r2SCAN meta-GGA run on β-Si3N4(0001) with 6.0 F and 6.0 NH per nm², recoil ejection of SiF from the surface, kick 25° from the outward normal at a random open azimuth to the group SiF as a whole, which has 3 Si-N bonds to the surface and whose Si lies 1.28 Å below the highest atom, 1.50 nm² cell at 0 K finished: mean length of its Si-N bonds to the surface (before the kick) = 1.71 Å, Si-F bond length within the group (before the kick) = 1.60 Å, total Bader charge of the group (before the kick) = 2.27 e, Bader charge of the kicked Si (before the kick) = 3.13 e, mean Bader charge of the N bonded to it (before the kick) = -2.20 e